A Ga atom (bonded to 3 O and 1 H; to 4 O without the defect; 1.63 Å from the defect) at an O vacancy holding one H (charge +1; as H on metal; the missing O was bonded to 1 In and 2 Ga; nearest metals Ga at 1.6 Å, Ga at 2.0 Å, In at 2.5 Å, Ga at 3.3 Å and Ga at 3.6 Å) in amorphous ternary oxide containing indium and gallium in a mole ratio of 1 to 5 was studied in LAK on r²SCAN geometries (remark: such values missed their lab check; a learned potential made the glass), where its quadrupole coupling C_Q of ⁷¹Ga equals 31.8 MHz.

A Ga atom (bonded to 4 O; 3.25 Å from the defect) at interstitial H (charge +1; as a hydroxyl; nearest metals Ga at 2.4 Å, Zn at 2.5 Å, Ga at 3.1 Å, Ga at 3.2 Å and Ga at 3.3 Å) in amorphous indium gallium zinc oxide with an atomic ratio of In:Ga:Zn = 1:4:1 was studied in r2SCAN (remark: such values missed their lab check; a learned potential made the glass; includes a lasting rearrangement of the glass; the sign means little, as η is near 1), where its quadrupole coupling C_Q of ⁷¹Ga equals -10.6 MHz and its field-gradient asymmetry η equals 0.90.

Within HSE06 on r²SCAN geometries, a Ga atom (bonded to 4 O; 3.10 Å from the defect) at interstitial H (charge +1; as a hydroxyl; nearest metals Ga at 2.3 Å, Ga at 2.8 Å, Ga at 2.9 Å, Zn at 2.9 Å and Ga at 3.1 Å) in amorphous ternary oxide containing gallium and zinc in a mole ratio of 5 to 1 (remark: such values missed their lab check; a learned potential made the glass; the sign means little, as η is near 1) is found to have a quadrupole coupling C_Q of ⁷¹Ga of -16.4 MHz.

Within r2SCAN, a Ga atom (bonded to 4 O at 1.83 to 1.89 Å) in amorphous indium gallium zinc oxide with an atomic ratio of In:Ga:Zn = 3:2:1 (non-defective cell, melt-quench realization 3) (remark: such values missed their lab check; a learned potential made the glass) is found to have a quadrupole coupling C_Q of ⁷¹Ga of -16.8 MHz and a field-gradient asymmetry η of 0.83.

Within r2SCAN, a Ga atom (bonded to 5 O at 1.82 to 2.28 Å) in amorphous ternary oxide containing gallium and zinc in a mole ratio of 1 to 1 (non-defective cell, melt-quench realization 3) (remark: such values missed their lab check; a learned potential made the glass) is found to have a quadrupole coupling C_Q of ⁷¹Ga of -29.5 MHz and a field-gradient asymmetry η of 0.55.

Within r2SCAN, a Ga atom (bonded to 4 O; 3.63 Å from the defect) at an O vacancy holding one H (charge -1; as H on metal; the missing O was bonded to 3 Ga; nearest metals Ga at 1.5 Å, Ga at 1.8 Å, Ga at 2.2 Å, Ga at 3.3 Å and Ga at 3.4 Å) in am-Ga2O3 (remark: such values missed their lab check; a learned potential made the glass; metals trap two of the electrons) is found to have a quadrupole coupling C_Q of ⁷¹Ga of -16.6 MHz and a field-gradient asymmetry η of 0.80.

A Ga atom (bonded to 4 O at 1.83 to 1.88 Å) in amorphous ternary oxide containing indium and gallium in a mole ratio of 1 to 2 (non-defective cell, melt-quench realization 7) was studied in r2SCAN (remark: such values missed their lab check; a learned potential made the glass), where its quadrupole coupling C_Q of ⁷¹Ga equals 23.2 MHz and its field-gradient asymmetry η equals 0.61.

Within HSE06 on r²SCAN geometries, a Ga atom (neighbours O at 1.85, 1.92 and 1.92 Å; H at 1.53 Å; nearest metal Ga at 2.94 Å; 1.53 Å from the defect) at interstitial H (charge -1; as H on metal; nearest metals Ga at 1.5 Å, Zn at 2.3 Å, Ga at 3.1 Å, Ga at 3.2 Å and Ga at 3.2 Å) in amorphous indium gallium zinc oxide with an atomic ratio of In:Ga:Zn = 1:2:1 (remark: such values missed their lab check; a learned potential made the glass; usually not the lowest form at this charge) is found to have a quadrupole coupling C_Q of ⁷¹Ga of -35.0 MHz and a field-gradient asymmetry η of 0.65.

A Ga atom (bonded to 4 O; 3.81 Å from the defect) at interstitial H (charge +1; as a hydroxyl; nearest metals In at 2.7 Å, Zn at 2.9 Å, In at 3.0 Å, Zn at 3.0 Å and In at 3.0 Å) in amorphous indium gallium zinc oxide with an atomic ratio of In:Ga:Zn = 2:2:1 was studied in HSE06 on r²SCAN geometries (remark: such values missed their lab check; a learned potential made the glass; includes a lasting rearrangement of the glass; the sign means little, as η is near 1), where its quadrupole coupling C_Q of ⁷¹Ga equals 16.4 MHz.

A Ga atom (bonded to 4 O; 3.52 Å from the defect) at interstitial H (charge -1; as a hydroxyl; nearest metals Ga at 2.4 Å, In at 2.5 Å, In at 2.7 Å, In at 2.9 Å and In at 3.0 Å) in amorphous In-Ga oxide (In:Ga = 2:1) was studied in LAK on r²SCAN geometries (remark: such values missed their lab check; a learned potential made the glass; the structure isn't a minimum in HSE06; it may ionize in a larger cell; metals trap two of the electrons, and in HSE06 such forms are almost never as stable as charge +1), where its quadrupole coupling C_Q of ⁷¹Ga equals 16.1 MHz.

A Ga atom (bonded to 4 O; 3.02 Å from the defect) at an O vacancy holding one H (charge +1; as H on metal; the missing O was bonded to 2 In and 1 Ga; nearest metals Ga at 1.7 Å, In at 2.2 Å, In at 2.3 Å, Ga at 3.0 Å and Zn at 3.1 Å) in amorphous InGaZnO4 of low density (4.75 g/cm³) was studied in LAK on r²SCAN geometries (remark: such values missed their lab check; a learned potential made the glass), where its quadrupole coupling C_Q of ⁷¹Ga equals 15.8 MHz.

A Ga atom (bonded to 5 O; 3.92 Å from the defect) at an O vacancy with one H 2.9 Å away (charge -1; as H on metal; the missing O was bonded to 2 In and 2 Ga; the metals nearest to the vacant site are Zn at 0.9 Å, In at 2.2 Å, In at 2.4 Å, Ga at 2.6 Å and Zn at 3.4 Å) in amorphous indium gallium zinc oxide with an atomic ratio of In:Ga:Zn = 2:3:1 was studied in HSE06 on r²SCAN geometries (remark: such values missed their lab check; a learned potential made the glass; metals trap two of the electrons, and in HSE06 such forms are almost never as stable as charge +1), where its quadrupole coupling C_Q of ⁷¹Ga equals 15.7 MHz.